First-principles data

crystal & symmetry & case & method & remark & result & measured \\
\hline
Ta$_2$HfSe$_6$ & C2/m, no. 12 & two-dimensional crystal, 2-layer & TM & - & workfunction 4.92 eV & - \\
Sr2FeNiO6 & Fm-3m & neutral Ni vacancy, 40-atom cell, from the pure elements & r2SCAN & - & defect formation enthalpy ΔH$_f$ 5.64 eV & - \\
Co3CdN & Pm-3m & O substituting for N, 25% O & LDA (VWN) & - & DOS near E$_F$ (about ±0.4 eV) 1.133 states/eV per atom; DOS spin polarization near E$_F$ -43.27 %; M$_{tot}$ per cell 11.82 μB; largest atomic spin magnetic moment 1.040 μB & - \\
HfPt4S2Se8 & Cm & sheet, 2 layers & HSE06+D3(BJ) & doubtful & CBM depth below vacuum 4.58 eV & - \\
Cr3Si-type PtMo$_3$ & - & $\mathrm{Ir_{Pt}}$ center, Ir doping level: 25% & SOGGA & doubtful & DOS near E$_F$ (about ±0.4 eV) 1.009 states/eV per atom & - \\
AgIr$_2$Mg$_6$ & P-3m1, no. 164 & (10-10) face, 7.9-Å-thick slab & PBEsol & - & surface energy 1.40 J m-2 & - \\
Pd$_2$Sc$_2$Ge & C2/c, no. 15 & - & optB88-vdW & - & DOS near E$_F$ (about ±0.4 eV) 0.570 states/eV per atom & - \\
Ga$_6$AuY & P4/mmm, no. 123 & $\mathrm{Pd_{Au}}$ center, 1 in every 4 substituted & r2SCAN & - & DOS near E$_F$ (about ±0.4 eV) 0.260 states/eV per atom & - \\
PdCo$_2$Fe$_2$ & - & film with its surfaces parallel to the (101) planes, thickness t ≈ 11 Å (ordered-cell indices) & r2SCAN & - & net magnetization 1.96 μB per atom & - \\
TiWP2 & P-3m1 & (11-20) surface, 11.2 Å film & HSE06 & - & theoretical band gap E$_g$ 0.00 eV & - \\
stishovite (silicon dioxide) & - & (110) face, 8.9-Å-thick slab & LDA & - & ionization energy 7.98 eV & SiO2 (amorphous): ionisation energy = 9.4 eV \\
Nb$_6$CP$_2$ & C2/m, no. 12 & niobium-site vanadium (14-fold site), 1 in every 18 substituted & HSE06 & - & DOS near E$_F$ (about ±0.4 eV) 0.360 states/eV per atom & - \\
Bi$_2$FeMgO$_6$ & R3, no. 146 & $\mathrm{Sc_{Mg}}$ center, 1 in every 4 substituted & r2SCAN & - & unit-cell edge length a 5.595 Å; unit-cell edge length c 13.84 Å; average of the 6 shortest interatomic distances from the doping site 2.084 Å; atomic volume change ΔΩ/Ω$_0$ 1.972 % & - \\
MnFe3Co & Imm2 & (010) surface, 5.2 Å film & HSEsol & doubtful: the result may owe much to the strain of another method's geometry & net magnetization 2.91 μB per atom & - \\
Y$_4$N$_2$Br$_3$Cl$_3$ & Cm, no. 8 & - & r2SCAN & - & average electron effective mass 1.38 m0 & - \\
NiRh$_2$Ti & P4/mmm, no. 123 & $\mathrm{Cu_{Ni}}$ center, 1 in every 8 substituted & r2SCAN+rVV10 & - & substitution energy E$_{sub}$ 0.22 eV & - \\
Ge2SiC & Pm & - & v2-sregTM & - & DOS near E$_F$ (about ±0.4 eV) 0.079 states/eV per atom & - \\
NiScMg & P-62m, no. 189 & (10-10) face, 6.1-Å-thick slab & LDA & - & DOS near E$_F$ (about ±0.2 eV) 0.918 states/eV per atom & - \\
Au$_2$Ag$_2$Mg$_6$Ba & Amm2, no. 38 & - & PET-OMAD-S (machine-learned potential) & - & cell volume per atom 21.7 A^3/atom & - \\
Ga$_2$Cs$_2$As$_2$O & C2/m, no. 12 & (110) face, 3.8-Å-thick slab & HSE06 & - & average nearest-neighbour interatomic distance 2.421 Å; film thickness (nucleus to nucleus) 3.233 Å; min. internuclear distance 1.825 Å & - \\
ordered Hg$_{0.5}$Zn$_{0.5}$Te & Pmn2$_1$, no. 31 & (100) face, 8.9-Å-thick slab & PBEsol & - & surface energy 0.23 J m-2 & - \\
RuCuO4 & P21/c & (010) surface, 8.7 Å film & r2SCAN & - & workfunction 6.42 eV & - \\
Hg$_3$STe$_2$ & Imm2, no. 44 & (010) face, 20.1-Å-thick slab & LDA & doubtful: the k-points may have missed a band edge, or a crossing of bands & ionization energy 5.20 eV & - \\
BaBiO3 & R3 & - & HSE12s & - & theoretical width of the largest electronic gap close to E$_F$ 2.687 eV; theoretical gap between the highest occupied and lowest unoccupied levels 2.687 eV & - \\
Ba5S4Te & Immm & - & LDA & doubtful: it includes the strain energy of another functional's geometry & ΔH$_f$ -2.26 eV/atom & - \\
GaCd$_4$P$_7$ & P1, no. 1 & middle dopant pair & HISS & - & theoretical width of the largest electronic gap close to E$_F$ 0.826 eV; theoretical gap between the highest occupied and lowest unoccupied levels 0.826 eV & - \\
Mg4PtCu & I422 & - & PET-OMat-S (machine-learned potential) & without LO-TO splitting & ω$_{max}$(Γ) 273 cm-1 & - \\
ruthenium oxide (RuO$_2$) & P4$_2$/mnm, no. 136 & (100) face, 8.9-Å-thick slab & r2SCAN & - & surface energy 1.74 J m-2 & - \\
Al$_4$Co$_3$ & R-3m, no. 166 & (0001) face, 12.8-Å-thick slab & HSE06 & - & DOS near E$_F$ (about ±0.2 eV) 0.509 states/eV per atom & - \\
Mn$_4$WNb$_5$ & P4/mmm, no. 123 & (110) face, 4.3-Å-thick slab & PBEsol+DMFT & - & maximum long-time d-shell magnetic moment in the paramagnetic phase 0.596 μB; maximum instantaneous local moment of a d shell 2.115 μB; quasiparticle mass renormalization 1.364 & - \\
BiAgSr & P4/nmm, no. 129 & (001) face, 7.5-Å-thick slab & HSE06 & - & ionization energy 2.42 eV & - \\
Nb$_2$Si & I4/mcm, no. 140 & (101) face, 7.8-Å-thick slab & LDA & - & DOS near E$_F$ (about ±0.2 eV) 0.921 states/eV per atom & - \\